Simulation summary

Compound; Symmetry; Case; Theory; Remark; Substitution energy [eV]
tetragonal K2NaNbO4; No. 82; substitutional strontium on the potassium site (site 2 of 2), site fraction 1/10; AM05; doubtful: it includes the strain energy of another functional's geometry; 0.08
hexagonal Zr3CN2; No. 187; substitutional oxygen on the nitrogen site (site 1 of 2), site fraction 1/12; PBEsol; -; -1.88
YCu4Ga; Cmmm; In substituting for Ga, 1 in 6; r2SCAN; -; 0.66
cubic MnCo2Sn; No. 225; substitutional tantalum on the tin site, site fraction 1/8; SevenNet-0 (machine-learned potential); -; -0.94
triclinic MoReSn2S8; No. 1; substitutional indium on the tin site (site 1 of 2), site fraction 1/6; r2SCAN; doubtful: it includes the strain energy of another functional's geometry; -0.08
cubic Ir2ZnGa; No. 225; substitutional cadmium on the gallium site, site fraction 1/8; mBEEF; doubtful: it includes the strain energy of another functional's geometry; 2.52
Sc2PbZrO6; Pmn21; F substituting for O (site 1 of 4), 1 in 24; HSE06; -; 1.14
CsCl-type IrAl; -; substitutional zinc on the iridium site, site fraction 1/16; PBEsol; -; 1.84
trigonal TaSi2; No. 151; substitutional tungsten on the tantalum site, site fraction 1/9; PBEsol; -; 0.62
Sr2Zn4GeSi3; P-4m2; In substituting for Si (4-fold site), 1 in 12; r2SCAN+SOC; -; -0.17
tetragonal TiNb2Mo5; No. 139; substitutional vanadium on the titanium site, site fraction 1/4; r2SCAN+SOC; doubtful: it includes the strain energy of another functional's geometry; 0.02
tetragonal RhCu3; No. 139; substitutional silver on the copper site (site 1 of 2), site fraction 1/24; r2SCAN+rVV10; -; 0.58